Calculated properties

| Formula | Case | Theory | Nearest-neighbour Cu_ads–Al_surf distance [Å] | Shortest Cu(adsorbate)–Cu(surface) bond length [Å] | Nearest-neighbour O_ads–Al_surf distance [Å] | Largest C-C bond length inside the adsorbate [Å] | d(C–O) in the adsorbate [Å] | d(Cu–O) in the adsorbate [Å] |
|---|---|---|---|---|---|---|---|---|
| Cu(P(CH3)3)(acac) adsorbed on Al/Cu-terminated η2-CuAl(001) (axes b < c < a) | acac: acetylacetonate | rev-vdW-DF2 | 2.44 | 2.49 | 1.83 | 1.49 | 1.32 | 2.21 |